DFT results

1. diamond cubic Si, H_i–Fe_i pair, charge +2, spin 3/2, about Cs symmetry, nucleus: Si with 4 Si at 2.35 to 2.39 Å and 1 Fe at 2.81 Å, 2.81 Å from the atom with the most spin: PBEsol on HSE06 geometries (remark: the isotropic part lacks core polarization) Si-29 contact hyperfine constant -4.50 MHz, A_dip(²⁹Si) (A∥ = A_iso + 2A_dip) 0.63 MHz
2. 3C-SiC (F-43m), vacancy of Si, 3C polytype, charge -1, spin 3/2, about Td symmetry, nucleus: Si with 4 C at 1.83 to 1.91 Å, 1.83 Å from the atom with the most spin, mean of 12 alike: DD-PBE0 on HSE06 geometries (remark: the isotropic part lacks core polarization) Si-29 contact hyperfine constant 7.91 MHz, A_dip(²⁹Si) (A∥ = A_iso + 2A_dip) -0.20 MHz
3. β-Si3N4 (P6_3/m), O_N–Mg_Si pair, charge +1, spin 1, on the N site with 3 Si at a mean 1.74 Å, about C1 symmetry, nucleus: Si with 4 N at 1.71 to 1.74 Å, 1.74 Å from the atom with the most spin: DD-PBE0 on HSE06 geometries (remark: the isotropic part lacks core polarization) Si-29 contact hyperfine constant 14.2 MHz, A_dip(²⁹Si) (A∥ = A_iso + 2A_dip) -0.18 MHz
4. quartz (SiO2) (P3_221), V_O–Sn_Si pair, charge +1, spin 1/2, about C1 symmetry, nucleus: Si with 4 O at 1.58 to 1.81 Å, part of the defect, 4.13 Å from the atom with the most spin: HSE06 (remark: this charge is never the stable one; the isotropic part lacks core polarization) Si-29 contact hyperfine constant 0.47 MHz, A_dip(²⁹Si) (A∥ = A_iso + 2A_dip) -0.31 MHz